A (110)-oriented surface of CrB-type YGe [Cmcm] (7.9 Å film) was studied in mBEEF, where its near-Fermi-level density of states (DOS, window half-width ≈ 0.2 eV) equals 0.809 states/eV per atom. L12 Ni3Ge [Pm-3m] was studied in DFT (PBEsol), where its near-Fermi-level density of states (DOS, window half-width ≈ 0.2 eV) equals 0.590 states/eV per atom and its avg. Fermi velocity vF equals 1.449 10⁵ m/s.